Simulation summary

tetragonal Cu2SiO4 (I4_1/amd) / r²SCAN+U / V/N: 10 Å³/atom
Y4CuZn3 (Im-3m) / r2SCAN meta-GGA / average vacancy-set energy: 1.35 eV
monoclinic YBa2F7 (C2/c) / HSE06 hybrid DFT / computed band gap: 9.2 eV
hexagonal BiPbPt2 (P-6m2) / r²SCAN+rVV10 / shear elastic modulus: 35 GPa / Young's modulus (Y): 95 GPa
triclinic MoSnAs22Te12Se24 (P1) / HSE06 hybrid DFT / computed band gap: 0.1 eV
cubic Cd7Ag24O32 (I23), point defect V_O×, O-rich regime / r2SCAN meta-GGA / E_f: 0.6 eV
hexagonal Ga2Nb2TaC2 (P6_3/mmc) / r2SCAN meta-GGA / computed band gap: 0.0 eV
trigonal BaSe3S4 (P3) / HSE06 hybrid DFT / computed min. direct gap: 2.27 eV
rhombohedral Mo12Mg7Rb2O32 (R-3m) / r2SCAN meta-GGA / magnetic moment per atom: 0.0 μB/atom
Sc2Zr2Tl4C3 (P-3m1) / r2SCAN meta-GGA / V/N: 20 Å³/atom
monoclinic Sn3Bi5Y8Te24 (Cm) / r²SCAN+rVV10 / bulk modulus B0: 29 GPa
orthorhombic Hg4Mg11GeTe16 (C222) / HSEsol / computed band gap: 0.7 eV
Fe5Pd3 (C2/m) / r2SCAN meta-GGA / maximum on-site magnetic moment: 3.12 μB / spontaneous magnetization: 1.73 T / abs((N_↑ − N_↓)/(N_↑ + N_↓)) at EF: 58 % / energy by which FM order is favored over the best competing order: 29 meV per magnetic atom
hexagonal PtW4C3 (P-6m2) / r2SCAN meta-GGA / formation energy from the elements: -0.2 eV per atom
SrC2 (P42/mmc) / HSE06 hybrid DFT / computed min. direct gap: 3.16 eV
orthorhombic Hg3Ra5Sb (Cmcm) / r²SCAN+D4 / shear elastic modulus: 11 GPa / Young's modulus (Y): 28 GPa
B2 CoSc / r2SCAN meta-GGA / shear elastic modulus: 67 GPa / Young's modulus (Y): 165 GPa
B4 magnesium selenide / HSE06+D3 / computed band gap: 3.8 eV; vs experiment: MgSe (zinc blende, F-43m): band gap = 4.05 eV (300 K)
(0001)-oriented A-type lanthanum(III) oxide surface / r2SCAN meta-GGA (remark: on (0001), next to La and O) / Ea(H2(g) dissociative adsorption, r2SCAN): 0.81 eV / r2SCAN H2* dissociation barrier: 0.87 eV / r2SCAN transition-state energy for H2 dissociation: 0.81 eV / adsorption energy ΔE_ads of H2 dissociated into neighboring fragments, calculated with r2SCAN: 0.69 eV
tetragonal GeSi8C9 (I-4m2) / r²SCAN+rVV10 / shear elastic modulus: 198 GPa / Young's modulus (Y): 459 GPa
orthorhombic AgCs2SbTe4 (Fddd) / r²SCAN+rVV10 / formation energy from the elements: -0.6 eV per atom
triclinic AgPd2Ni3 (P-1) / r2SCAN meta-GGA (remark: the magnetic order is undecided) / maximum on-site magnetic moment: 0.87 μB / spontaneous magnetization: 0.35 T / abs((N_↑ − N_↓)/(N_↑ + N_↓)) at EF: 50 % / energy by which FM order is favored over the best competing order: 0.0 meV per magnetic atom
(0001)-oriented rhombohedral BaK2O2 surface (R-3m) / r²SCAN+D4 / surface energy γ: 0.0 J/m^2
trigonal Al2ZnCa2Si3 (P3m1) / r2SCAN meta-GGA / crystallographic density Dx: 2.79 g/cm3 / energy of cohesion: 3.76 eV per atom / density of states at the Fermi energy: 0.135 per eV per atom
(001)-oriented orthorhombic zinc monouranate surface (Pbcn) / r2SCAN meta-GGA / VBM depth below vacuum: 6.7 eV
triclinic InCd8Cu15Si8Te8S24 (P1) / r²SCANh / computed band gap: 1.4 eV
(10-11)-oriented rhombohedral SnSrAs2 surface (R-3m) / r2SCAN meta-GGA / surface energy γ: 0.4 J/m^2
orthorhombic TlZr4Hf4Si8Sb4Te4 (Cmmm) / r²SCAN+rVV10 / magnetic moment per atom: 0.0 μB/atom
BaSiBO4F (P21/c) / r2SCAN meta-GGA / V/N: 13 Å³/atom
rhombohedral ZrNa2TeO6 (R3) / r2SCAN meta-GGA / V/N: 13 Å³/atom
Ge2SiO6 (Ibam) / HSE06 hybrid DFT / computed min. direct gap: 5.96 eV / crystallographic density Dx: 3.21 g/cm3 / E_hull (compound itself excluded from the hull): 34 meV per atom
tetragonal SnIn2ZnSb4 (I-42m) / HSE06 hybrid DFT / computed band gap: 0.4 eV